First-principles data

HSE06 on r2SCAN geometries run on amorphous In-Zn oxide (In:Zn = 5:1), In atom (bonded to 5 O; 3.50 Å from the defect) at interstitial H (charge -1; as H on metal; nearest metals In at 1.9 Å, In at 2.0 Å, In at 2.2 Å, In at 3.2 Å and Zn at 3.3 Å) (remark: such values missed their lab check, which had only other elements; a learned potential made the glass; usually not the lowest form at this charge) finished: ¹¹⁵In NMR quadrupolar coupling parameter C_Q = -338 MHz